Bi2 Pd1 Pt1 (P-3m1), interstitial H by r2SCAN meta-GGA => binding energy of one added H atom -0.68 eV, volume that one added H atom takes up 7.1 Å³, change of the cell's net moment with one H atom added 0.00 μB
Ga1 In1 N2 (Pmc2_1), interstitial H by r2SCAN meta-GGA (remark: may include the filling of a band) => binding energy of one added H atom -1.23 eV
Ge3 La1 Pd5 (Cmcm), interstitial H by r2SCAN meta-GGA => binding energy of one added H atom -0.13 eV, volume that one added H atom takes up 3.3 Å³, change of the cell's net moment with one H atom added 0.00 μB
Ga5 Ni1 Y1 (P4/mmm), interstitial H by r2SCAN meta-GGA => binding energy of one added H atom -0.61 eV, volume that one added H atom takes up 4.4 Å³, change of the cell's net moment with one H atom added 0.00 μB
N2 Si1 Zr4 (Cmcm), interstitial H by r2SCAN meta-GGA => binding energy of one added H atom 0.58 eV, volume that one added H atom takes up 1.4 Å³, change of the cell's net moment with one H atom added 0.00 μB
KPd5As3 (Cmcm), interstitial H by r2SCAN meta-GGA (remark: in a cell of 36 atoms) => binding energy of one added H atom -0.17 eV, volume that one added H atom takes up 3.1 Å³
Cu5 La5 Ni2 (C2/m), interstitial H by r2SCAN meta-GGA => binding energy of one added H atom 0.65 eV, volume that one added H atom takes up 0.8 Å³, change of the cell's net moment with one H atom added 0.00 μB
Mg1 O1 Zr3 (Cmcm), interstitial H by r2SCAN meta-GGA => binding energy of one added H atom 0.89 eV, volume that one added H atom takes up 1.5 Å³, change of the cell's net moment with one H atom added 0.00 μB
Cu8Ga (I4/mmm), interstitial H by r2SCAN meta-GGA => binding energy of one added H atom -0.43 eV, volume that one added H atom takes up 2.7 Å³, change of the cell's net moment with one H atom added 0.00 μB
Ba5 Ga6 O14 (Cmc2_1), interstitial H by r2SCAN meta-GGA (remark: may include the filling of a band) => binding energy of one added H atom -1.36 eV
Ga8 La3 (Immm), interstitial H by r2SCAN meta-GGA => binding energy of one added H atom 0.33 eV, volume that one added H atom takes up -0.2 Å³, change of the cell's net moment with one H atom added 0.00 μB
Ge7 Nb10 (P-31m), interstitial H by r2SCAN meta-GGA => binding energy of one added H atom 0.11 eV, volume that one added H atom takes up 1.1 Å³, change of the cell's net moment with one H atom added 0.00 μB
Ge3 La1 Ni5 (Cmcm), interstitial H by r2SCAN meta-GGA => binding energy of one added H atom 0.09 eV, volume that one added H atom takes up 2.5 Å³, change of the cell's net moment with one H atom added 0.00 μB
C1 N3 Zr4 (R-3m), interstitial H by r2SCAN meta-GGA => binding energy of one added H atom -1.33 eV, volume that one added H atom takes up 2.3 Å³, change of the cell's net moment with one H atom added 0.00 μB
CaCu4Al8 (I4/mmm), interstitial H by r2SCAN meta-GGA => binding energy of one added H atom -0.45 eV, volume that one added H atom takes up 1.9 Å³, change of the cell's net moment with one H atom added 0.00 μB
rock-salt SmBi, interstitial H by r2SCAN+rVV10 (remark: 4f moments left out) => binding energy of one added H atom -0.79 eV, volume that one added H atom takes up -0.9 Å³, change of the cell's net moment with one H atom added 0.00 μB
tetragonal WSi2 (I4/mmm), interstitial H by r2SCAN meta-GGA => binding energy of one added H atom -1.63 eV, volume that one added H atom takes up 3.6 Å³, change of the cell's net moment with one H atom added 0.00 μB
Co13 Pt3 (P-6m2), interstitial H by r2SCAN meta-GGA => binding energy of one added H atom -0.25 eV, volume that one added H atom takes up 1.4 Å³, change of the cell's net moment with one H atom added -0.32 μB, net moment lost on adding one H atom 0.32 μB
Cu4 Mn1 Sn1 (F-43m), interstitial H by r2SCAN meta-GGA => binding energy of one added H atom -0.57 eV, volume that one added H atom takes up 4.1 Å³, change of the cell's net moment with one H atom added 0.08 μB
Mg1 Si1 (P2_1/m), interstitial H by r2SCAN meta-GGA => binding energy of one added H atom -0.43 eV, volume that one added H atom takes up 2.3 Å³, change of the cell's net moment with one H atom added 0.00 μB
Hf2 N4 Ti3 (P-3m1), interstitial H by r2SCAN meta-GGA => binding energy of one added H atom 0.90 eV, volume that one added H atom takes up 1.4 Å³, change of the cell's net moment with one H atom added 0.00 μB
CoNi7Si8 (P-1), interstitial H by r2SCAN meta-GGA => binding energy of one added H atom -0.86 eV, volume that one added H atom takes up 2.9 Å³, change of the cell's net moment with one H atom added 0.00 μB
Ni21 P6 Sn2 (Fm-3m), interstitial H by r2SCAN meta-GGA => binding energy of one added H atom -0.28 eV, volume that one added H atom takes up 2.6 Å³, change of the cell's net moment with one H atom added 0.00 μB
Pd1 Sb2 (Pa-3), interstitial H by r2SCAN+rVV10 => binding energy of one added H atom -0.81 eV, volume that one added H atom takes up 8.8 Å³, change of the cell's net moment with one H atom added 0.00 μB